Simulation summary

Calculations on rhenium at an interstitial site in diamond cubic silicon (space group No. 227) (net spin 0 μB at charge +1 and 1 μB at charge 0) with hybrid DFT (HSE06) yield a configuration-coordinate difference ΔQ between the q = +1 and q = 0 equilibrium geometries of 0.45 amu^½ Å and a peak atomic displacement for the +1/0 charge-state pair of 0.02 Å. With HISS, we obtain for a lead-on-silicon substitution in quartz (silica) (space group No. 154) (net spin 0 μB at charge 0 and 1 μB at charge -1) a configuration-coordinate difference ΔQ between the q = 0 and q = -1 equilibrium geometries of 5.85 amu^½ Å and a peak atomic displacement for the 0/-1 charge-state pair of 0.59 Å. With HISS, we obtain for an yttrium-on-hafnium substitution in polar orthorhombic hafnium oxide (space group No. 29) (net spin 2 μB at charge +1 and 1 μB at charge 0) (remark: the same atoms are lower as another defect) a configuration-coordinate difference ΔQ between the q = +1 and q = 0 equilibrium geometries of 3.36 amu^½ Å and a peak atomic displacement for the +1/0 charge-state pair of 0.16 Å. With hybrid DFT (HSE06), we obtain for a Si dangling bond (backed by three O) near the interface of SiO2 on Si(110) (4.3 Å into the amorphous SiO2 from interface 2) (remark: one site in one model; this method missed its lab check; includes rebonding) a configuration-coordinate difference ΔQ between the +1 and 0 charge states of 13.8 amu^½ Å. Calculations on an arsenic-on-nitrogen substitution in beta-silicon nitride (on the N site with 3 Si neighbours at a mean 1.73 Å, net spin 1 μB at charge +1 and 0 μB at charge 0, in a metastable form at charge 0) with hybrid DFT (HSE06) (remark: one charge is never the lowest (negative U)) yield a configuration-coordinate difference ΔQ between the q = +1 and q = 0 equilibrium geometries of 1.06 amu^½ Å and a peak atomic displacement for the +1/0 charge-state pair of 0.15 Å. Calculations on a cadmium-on-aluminum substitution in α-alumina (space group No. 167) (net spin 2 μB at charge +1 and 1 μB at charge 0) with HISS yield a configuration-coordinate difference ΔQ between the q = +1 and q = 0 equilibrium geometries of 2.38 amu^½ Å and a peak atomic displacement for the +1/0 charge-state pair of 0.17 Å. Calculations on a fluorine-on-carbon substitution in 4H-silicon carbide (on the quasi-cubic site of C, net spin 1 μB at charge 0 and 0 μB at charge -1, in a metastable form at charge -1) with hybrid DFT (HSE06) yield a configuration-coordinate difference ΔQ between the q = 0 and q = -1 equilibrium geometries of 1.27 amu^½ Å and a peak atomic displacement for the 0/-1 charge-state pair of 0.19 Å. Calculations on interstitial C in diamond-cubic Ge (space group Fd-3m) (net spin 0 μB at charge 0 and 1 μB at charge -1) with hybrid DFT (HSE06) (remark: the spin is unsure) yield a configuration-coordinate difference ΔQ between the q = 0 and q = -1 equilibrium geometries of 9.10 amu^½ Å and a peak atomic displacement for the 0/-1 charge-state pair of 0.67 Å.